Simulation summary

[r2SCAN molecular dynamics] F/Mo(100) at a coverage of 1.3 atoms/nm², recoil ejection of F from the surface, one trajectory with 5.767 eV imparted along the outward normal to the topmost atom, F, held to the surface by 2 F-Mo bonds, 0.79 nm² surface cell at 0 K (remark: the fragment may still share charge with the slab where its flight was stopped): local magnetic moment in the atomic spheres of the F at 7.25 fs = 0.00 μ_B, local magnetic moment in the atomic spheres of the F at 15.54 fs = 0.00 μ_B, local magnetic moment in the atomic spheres of the F at 23.63 fs = 0.00 μ_B, local magnetic moment in the atomic spheres of the F at 35.03 fs = 0.00 μ_B, local magnetic moment in the atomic spheres of the F at 48.22 fs = 0.34 μ_B
[r2SCAN molecular dynamics] hydroxylated monoclinic HfO2(001), with 7.6 bridging OH per nm², then modified (added HF: 0.9 per nm²), recoil ejection of F from the surface, kick along the outward normal to the F atom, which has 1 F-Hf bond to the surface and lies 0.08 Å below the highest atom, 1.06 nm² cell at 0 K, one trajectory after a recoil of 8.409 eV (remark: the fragment may still share charge with the slab where its flight was stopped): local magnetic moment in the atomic spheres of the F at 5.95 fs = 0.00 μ_B, local magnetic moment in the atomic spheres of the F at 12.42 fs = 0.00 μ_B, local magnetic moment in the atomic spheres of the F at 18.31 fs = 0.00 μ_B, local magnetic moment in the atomic spheres of the F at 25.99 fs = 0.00 μ_B, local magnetic moment in the atomic spheres of the F at 34.31 fs = 0.00 μ_B, local magnetic moment in the atomic spheres of the F at 41.67 fs = 0.00 μ_B